| compound | system | functional | remark | result |
|---|---|---|---|---|
| a-SiO2 with OH coverage of 4.1 nm⁻² | C atom (in a molecule with no bond to the surface; bonded to 2 H, N and C) of intact adsorbed HNEtMe, θ = 0.69 nm⁻² | r²SCAN+rVV10 | one small patch, and a learned potential made the glass; the surface is metastable, as it has a lower form; at best metastable, as a reacted form is lower | smallest bonded C–H distance 1.09 Å; C-H bond length (max) 1.10 Å; bond distance R(C–N) 1.47 Å; length of the C–C bond 1.51 Å; height above the topmost non-hydrogen atom of the adsorbate-free surface -0.5 Å |
| pristine Mo(110) | C atom (bonded to 2 H, N and C; one of 4 alike) of intact adsorbed SiH2(NEt2)2, θ = 0.65 nm⁻² | r²SCAN+rVV10 | at best metastable, as a reacted form is lower | smallest bonded C–H distance 1.09 Å; C-H bond length (max) 1.10 Å; bond distance R(C–N) 1.48 Å; length of the C–C bond 1.52 Å; height above the topmost non-hydrogen atom of the adsorbate-free surface 3.3 Å |
| Ru(0001) surface with a 1/4 ML p(2×2) oxygen adlayer in hcp hollow sites | C atom (bonded to 2 H, C and Zn; C-C 1.53 Å, C-Zn 1.97 Å) of intact adsorbed ZnEt2, θ = 0.57 nm⁻² | r²SCAN+rVV10 | at best metastable, as a reacted form is lower | smallest bonded C–H distance 1.09 Å; C-H bond length (max) 1.14 Å; height above the topmost non-hydrogen atom of the adsorbate-free surface 1.5 Å |
| pristine W(110) | C atom (in C5H13O2Si; bonded to 2 H, C and Si) of reacted Si(nPr)(OMe)3 (split into C5H13O2Si (on W) and CH3O (on W)), θ = 0.67 nm⁻² | r²SCAN+rVV10 | other products may be lower | smallest bonded C–H distance 1.09 Å; C-H bond length (max) 1.10 Å; length of the C–C bond 1.53 Å; bond distance R(C–Si) 1.88 Å; height above the topmost non-hydrogen atom of the adsorbate-free surface 3.9 Å |
| β-Si3N4 (0001) surface without adsorbates | C atom (in C4H9Si; bonded to 2 H and Si, and to Si of the surface; one of 3 alike) of reacted SiMe4 (split into C4H9Si (on Si) and 3 × H (on N)), θ = 0.67 nm⁻² | r²SCAN+rVV10 | the surface is metastable, as it has a lower form; other products may be lower | smallest bonded C–H distance 1.09 Å; C-H bond length (max) 1.10 Å; bond distance R(C–Si) 1.92 Å; length of the C-Si bond to the substrate 1.86 Å; height above the topmost non-hydrogen atom of the adsorbate-free surface 1.4 Å |
| Ge(100)-(2×1), with one H on each dimer atom | C atom (in C8H24N4Ta; bonded to 3 H and N; one of 8 alike) of the adsorbed product of the step Ge-H* + Ta(NMe2)5 → Ge-Ta(NMe2)4* + HNMe2, coverage 0.78 per nm² | r²SCAN+rVV10 | the product may have lower forms | smallest bonded C–H distance 1.09 Å; C-H bond length (max) 1.10 Å; bond distance R(C–N) 1.45 Å; height above the topmost non-hydrogen atom of the adsorbate-free surface 3.8 Å |
| hydroxylated wurtzite ZnO(0001) with a bridging OH density of 5.6 × 10¹⁴ cm⁻² | C atom (in C3H7O; bonded to 3 H and C; one of 2 alike) of reacted iPrOH (split into C3H7O (on Zn) and H (on O)), θ = 0.92 nm⁻² | r²SCAN+rVV10 | the slab has an unscreened polarization field; other products may be lower | smallest bonded C–H distance 1.09 Å; C-H bond length (max) 1.10 Å; length of the C–C bond 1.53 Å; height above the topmost non-hydrogen atom of the adsorbate-free surface 1.8 Å |